{"compound": "the second intermediate in the aqueous cleavage of the Si-O bond of Si(OH)3-OH by H3PO4", "system": "4 further explicit waters, etchant at 1 mol/L, associative path; at this point: adduct", "method": "ωB97M-V/SMD//B3LYP-D4", "Si-O WBO (bond to leaving group)": 0.60, "q_IAO(central Si) [e]": 1.89, "intrinsic atomic orbital (IAO) charge of the departing oxygen [e]": -0.89}
{"compound": "the gas-phase protolysis SiHCl2OH + H2O → SiHCl(OH)2 + HCl", "method": "transition-state theory with Eckart tunneling on r2SCAN-D4//ωB97X-D3(BJ)", "remark": "the same calculation in ωB97M-V missed its lab check on rates; part of the path wasn't followed, so the barrier may be higher", "log10 rate constant (cm3 molecule-1 s-1, 100 °C, high-P limit)": -20.9, "log10 rate constant (cm3 molecule-1 s-1, 200 °C, high-P limit)": -19.5, "log10 rate constant (cm3 molecule-1 s-1, 300 °C, high-P limit)": -18.5, "log10 rate constant (cm3 molecule-1 s-1, 400 °C, high-P limit)": -17.8}
{"compound": "an As dangling bond (backed by two Ga) near the interface of Al2O3 on As-terminated GaAs(001)", "system": "0.7 Å into the GaAs from interface 1, the upper As-terminated (001) face of GaAs against Al2O3, total charge 0, reaction: among the atoms of As-H + H2O, a step that breaks As-H and O-H and forms As-As, Al-O and H-H", "method": "HSE06", "remark": "one path at one site in one model; a more direct path may be much lower; not checked against measurements", "ΔE‡ (forward) [eV]": 0.41, "reverse activation energy [eV]": 1.01}
{"compound": "sapphire (aluminum oxide)", "system": "Ag on the Al site, spin magnetic moments of 1 and 0 μB in charge states -1 and -2, respectively", "method": "r2SCAN", "configuration-coordinate difference ΔQ between the q = -1 and q = -2 equilibrium geometries [amu^½ Å]": 3.77, "largest atom displacement on changing charge state, -1/-2 [angstrom]": 0.33}
{"compound": "α-quartz SiO2", "space_group": "P3221", "system": "Hg on Si's site, charge -1, spin 1/2, about C2 symmetry, nucleus: Si with 4 O at 1.58 to 1.64 Å, 3.38 Å from the atom with the most spin, mean of 2 alike", "method": "PBEsol on HSE06 geometries", "remark": "the isotropic part lacks core polarization", "isotropic hyperfine constant a(²⁹Si) [MHz]": 5.49, "A_dip(²⁹Si) (A∥ = A_iso + 2A_dip) [MHz]": -1.23}
{"compound": "SiH4* + Cl* → SiH3* + HCl* at the Si-terminated (111) facet of NiSi2 with 9.5 Cl per nm² already preadsorbed", "system": "supercell area of 1.15 nm²", "method": "optB88-vdW//rev-vdW-DF2", "remark": "the same calculation in rev-vdW-DF2 missed its lab check on clean surfaces' barriers; the barrier may be too high, as the path starts above the reactants' lowest state; the surface itself rearranges; the layer rearranges into a higher form than its reference, and a lower one may exist; the clean surface's value is doubtful; it binds differently on the clean surface", "transition-state energy relative to that on the clean surface, both referenced to the gas phase [eV]": 2.67}
{"compound": "Si(100)-(2×1) with one F on each dimer atom and adsorbed MoCl5", "system": "coverage 0.85 per nm², reacted: split into MoCl4 (on Si) and Cl (on Si), 1 Mo-Cl bond opened", "method": "rev-vdW-DF2//r2SCAN+rVV10", "remark": "not checked against measurements; other products may be lower", "adsorption energy of the reacted state relative to the gas-phase molecule (negative if exothermic) [eV]": -0.52}
{"compound": "amorphous Ga-Zn-O with Ga:Zn = 1:5", "system": "Ga atom (with a share of the trapped electrons; neighbours O at 1.85, 1.85 and 1.90 Å; nearest metal Zn at 2.53 Å; 2.56 Å from the defect) at interstitial H (charge -1; as a hydroxyl; nearest metals Zn at 2.3 Å, Zn at 2.4 Å, Zn at 2.6 Å, Ga at 2.6 Å and Zn at 2.6 Å)", "method": "LAK ΔSCF on r2SCAN geometries", "remark": "not checked against measurements; a learned potential made the glass; metals trap two of the electrons, and in HSE06 such forms are almost never as stable as charge +1; includes a lasting rearrangement of the glass; without the cell's charged background, about 0.2 eV higher per unit of positive charge", "Ga 2p XPS binding energy shift vs. the mean over Ga atoms in the defect-free film [eV]": -0.21}
{"compound": "first transition state in the aqueous cleavage of the Si-Cl bond of Si(SiH3)3-Cl (a cluster model of silicon after a halogen's etch) by HF", "system": "1 further explicit water, etchant at 1 mol/L, associative path; at this point: Si-F forms and H transfer", "method": "B3LYP-D4/C-PCM", "d(Si–Cl) for the bond to the leaving group [angstrom]": 2.337, "modulus of the imaginary frequency ωi [1/cm]": 202, "internuclear distance of the nascent Si–F bond [angstrom]": 2.060, "∠(incoming group···central atom–leaving group) [°]": 179}
{"compound": "AlH3(N(CH3)3) adsorbed on Al/Ni-terminated NiAl(110) precovered with 3.0 Me-amd per nm²", "system": "1.64 nm² cell, Me-amd: N,N'-dimethylacetamidinate", "method": "r2SCAN+rVV10//rev-vdW-DF2", "remark": "the same calculation in rev-vdW-DF2 missed its lab check on clean surfaces", "Ead (negative = bound) [eV]": -0.43}
{"compound": "amorphous Ga-Zn-O with Ga:Zn = 1:2", "system": "Zn atom (with a share of the trapped electrons; neighbours O at 2.03 and 2.05 Å; nearest metal Zn at 2.64 Å; 2.63 Å from the defect) at interstitial H (charge -1; as a hydroxyl; nearest metals Zn at 2.4 Å, Zn at 2.6 Å, Zn at 2.6 Å, Zn at 2.6 Å and Zn at 2.7 Å)", "method": "LAK ΔSCF on r2SCAN geometries", "remark": "not checked against measurements; a learned potential made the glass; metals trap two of the electrons, and in HSE06 such forms are almost never as stable as charge +1; includes a lasting rearrangement of the glass; without the cell's charged background, about 0.2 eV higher per unit of positive charge", "Zn 2p XPS binding energy shift vs. the mean over Zn atoms in the defect-free film [eV]": 0.33}
{"compound": "hydroxylated (001) surface of anatase TiO2 with 4.7 terminal OH groups per nm²", "system": "O atom (in C4H8O; bonded to C, and to Ti of the surface; accepting an H bond from O) of reacted butanal (turned into C4H9O2 (with OH from the slab, on Ti)), areal coverage of 0.78 per square nanometer", "method": "r2SCAN ΔSCF on r2SCAN+rVV10 geometries", "remark": "the real surface's full reconstruction is left out; other products may be lower", "O 1s BE (vs. E_vac of the adsorbate-free surface, one-point calibration to experiment) [eV]": 536.83, "binding energy offset of the oxygen 1s photoemission peak from the substrate's own peak [eV]": 1.17, "initial-state contribution to the O 1s core-level shift relative to the substrate peak [eV]": 0.31, "O 1s final-state shift vs. the substrate line [eV]": 0.86}
{"compound": "anosovite-type tantalum(V) nitride", "system": "Cd on the Ta site, 8f Wyckoff site, 6 N neighbours, mean distance 2.09 Å", "method": "HSE06", "0–0 transition energy for hole capture starting from charge state 0 [eV]": 1.16, "relaxation energy E_rel (hole capture, initial charge 0) [eV]": 0.87, "mean phonon energy of the q → q + 1 hole-capture transition with q = 0 [meV]": 96, "classical energy barrier for hole capture by multiphonon emission at charge 0 [eV]": 0.02}
{"compound": "Si substituting for Cu at the Σ5 (210)[001] symmetric tilt grain boundary in fcc Cu", "system": "one Si atom per 0.14 nm² of boundary, pulled along its normal at 0 K with the lateral lattice held, 30-site bicrystal 3.6 Å across at its narrowest with boundaries 12 Å apart, strain counted from the clean bicrystal's length, tension positive", "method": "r2SCAN", "remark": "not fully relaxed", "normal stress at 15% elongation [GPa]": 10.9, "normal stress at 21% elongation [GPa]": 10.2}
{"compound": "TiC", "space_group": "Fm-3m", "system": "cleavage on the (210) plane, cut between atomic planes 0.97 Å apart, with Ti and C outermost on both sides", "method": "RPBE on rescaled r2SCAN geometries", "remark": "not checked against measurements", "sum of the unrelaxed surface energies of the two cleavage faces (γ1 + γ2) [J m⁻²]": 5.74, "σ_max of the rigid traction–separation curve (estimated at the r²SCAN peak position) [GPa]": 39.2}
{"compound": "amorphous In-Zn-O with In:Zn = 1:2", "system": "O atom (bonded to 1 In and 3 Zn; 2.95 Å from the defect) at interstitial H (charge +1; as a hydroxyl; nearest metals Zn at 2.2 Å, Zn at 2.5 Å, In at 2.6 Å, In at 2.6 Å and In at 2.8 Å)", "method": "LAK on r2SCAN geometries", "remark": "such values missed their lab check; a learned potential made the glass", "electric quadrupole coupling constant C_Q of the O-17 nucleus [MHz]": 2.23}